Calculated properties

Crystal  Space group  Case  Functional  Remark  Result
Mg4Te3O  P-43m, #215  -  GGA-PBEsol  doubtful: the gap is so narrow that the bands may be crossed or inverted  calculated smallest direct gap 0.373 eV
PbZn3TeSSe2  Cm, #8  -  r²SCAN  -  lowest optical phonon at the zone centre (negative if imaginary) 54.60 cm⁻¹; mean electronic relative permittivity 7.872; long-wavelength refractive index (mean over directions) 2.806
1T-tantalum disulfide  -  +3.6% uniaxial strain along [11-20]  r²SCAN  -  calculated band gap 0.0 eV
MgSc2HfO6  R3, #146  -  MACE-MPA-0 (machine-learned potential)  -  bulk modulus 153 GPa
MnFeS2  P-4m2, #115  -  HSE  -  density of states within about 0.2 eV of the Fermi level 0.331 states/eV per atom; spin polarisation near the Fermi level 97.78 %; largest spin moment on one atom 3.927 μB
SrAuIn2Ge  I4mm, #107  -  LDA  -  density of states within about 0.2 eV of the Fermi level 0.245 states/eV per atom
AgAl7  P-1, #2  -  GGA-PBEsol  without LO-TO splitting  highest zone-center phonon 317 cm⁻¹
MgTi  P-6m2  -  GGA-PBEsol  -  formation energy 0.1 eV per atom
ZrCuGaAl  Pmmm  -  HSE  -  volume 16 Å³ per atom
NbNi5  P-62m, #189  -  PET-OMat-S (machine-learned potential)  -  formation energy -0.2 eV per atom
Mg2AuN  R-3m, #166  -  GGA-PBEsol  -  formation energy -0.6 eV per atom
Y4O4IBr3  Cm, #8  -  rVV10  -  electron effective mass 1.27 electron masses